Computed values

compound	system	functional	remark	²H NMR quadrupolar coupling parameter C_Q [MHz]	EFG asymmetry parameter η
non-crystalline InGaZnO4 formed by cooling at 3 kelvin per picosecond	H atom (neighbours In at 1.81 Å (which has 4 O), Zn at 1.85 Å (4 O); nearest O at 2.48 and 2.63 Å) at an O vacancy holding two H (charge 0; as two H on metals; the missing O was bonded to 3 Ga; nearest metals Ga at 1.6 Å, Ga at 2.1 Å, Ga at 2.8 Å, Ga at 2.9 Å and Zn at 3.3 Å)	DFT (r2SCAN)	such values missed their lab check, which had only other elements; a learned potential made the glass; includes a lasting rearrangement of the glass	0.065	0.03